Within HSE06 on r2SCAN geometries, an extra Mo atom in phosphosilicate glass with one P to eight Si (charge state q = +1, arithmetic mean over cells) (remark: not checked against measurements; the glass is a bond-switching model; an electronic state is unsure; a lower path may be missing) is found to have a barrier for 10 Å migration out of its deepest site of 2.07 eV.
an extra Rh atom in amorphous Al2O3 (charge 0, mean over cells) was studied in r2SCAN+rVV10 on r2SCAN geometries (remark: not checked against measurements; a learned potential made the glass), where its barrier for 10 Å migration out of its deepest site equals 2.59 eV.
Within HSE06 on r2SCAN geometries, an extra Ru atom in amorphous MgSiO3 (charge +1, mean over cells) (remark: not checked against measurements; a learned potential made the glass; a lower path may be missing) is found to have a barrier for 10 Å migration out of its deepest site of 2.04 eV.
Within PBEsol on r2SCAN geometries, an interstitial Bi impurity in hydrogenated silicon carbonitride dielectric (amorphous SiCN:H, [H] = 39 at.%) (charge state q = 0, arithmetic mean over cells) (remark: not checked against measurements; the glass is a bond-switching model; an electronic state is unsure) is found to have a barrier for 10 Å migration out of its deepest site of 2.15 eV.
Within PBEsol on r2SCAN geometries, Ir_i in amorphous Al2O3 (charge state q = +1, arithmetic mean over cells) (remark: not checked against measurements; a learned potential made the glass; a lower path may be missing; a saddle is unconfirmed) is found to have a barrier for 10 Å migration out of its deepest site of 3.13 eV.
Within DD-PBE0 on r2SCAN geometries, an extra Cu atom in amorphous Zr2Al2O7 (charge +1, mean over cells) (remark: not checked against measurements; a learned potential made the glass) is found to have a barrier for 10 Å migration out of its deepest site of 1.39 eV.
Y_i in CDO (SiCOH), CH3/Si = 2/3 (charge state q = +1, arithmetic mean over cells) was studied in DFT-r2SCAN (remark: not checked against measurements; the glass is a bond-switching model; charge or spin leaves the guest in some cells; a lower path may be missing; an electronic state is unsure; a saddle is unconfirmed), where its barrier for 10 Å migration out of its deepest site equals 4.49 eV.
Within DFT-r2SCAN, Ag_i in amorphous As2Se3 (charge state q = 0, arithmetic mean over cells) (remark: not checked against measurements; a learned potential made the glass; charge or spin leaves the guest in some cells; the guest binds to a flaw of the glass in some cells) is found to have a barrier for 10 Å migration out of its deepest site of 0.59 eV.
Within PBEsol on r2SCAN geometries, Ru_i in amorphous Hf2Si2O5N2 (charge state q = 0, arithmetic mean over cells) (remark: not checked against measurements; a learned potential made the glass) is found to have a barrier for 10 Å migration out of its deepest site of 2.88 eV.
Within DD-PBE0 on r2SCAN geometries, an extra Zn atom in amorphous silicon oxycarbide with 9% C and no H (charge 0, mean over cells) (remark: not checked against measurements; the glass is a bond-switching model; a lower path may be missing) is found to have a barrier for 10 Å migration out of its deepest site of 1.82 eV.
an extra Li atom in organosilicate glass (SiCOH) with one methyl group to three Si (charge +1, mean over cells) was studied in DD-PBE0 on r2SCAN geometries (remark: not checked against measurements; the glass is a bond-switching model), where its barrier for 10 Å migration out of its deepest site equals 0.81 eV.
an extra Li atom in hydrogenated amorphous silicon carbonitride (SiCN:H) with 21% H (charge +1, mean over cells) was studied in r2SCAN+rVV10 on r2SCAN geometries (remark: not checked against measurements; the glass is a bond-switching model; the guest binds to a flaw of the glass in some cells), where its barrier for 10 Å migration out of its deepest site equals 1.36 eV.